Simulation summary

DD-PBE0 on HSE06 geometries predicts that a titanium atom occupying a hafnium lattice site neighboring the oxygen vacancy in ferroelectric orthorhombic HfO2 (charge -2, spin 1, on the O site with 4 Hf at a mean 2.18 Å, about C1 symmetry, nucleus: Hf with 6 O at 2.06 to 2.32 Å, 3.32 Å from the atom with the most spin) (remark: hardly checked against measurements for such a metal; the electron may be partly the host's own; the isotropic part lacks core polarization) has an isotropic hyperfine coupling constant of ¹⁷⁷Hf of -5.12 MHz and an axial part (A∥ − A_iso)/2 of the ¹⁷⁷Hf hyperfine tensor of 0.39 MHz.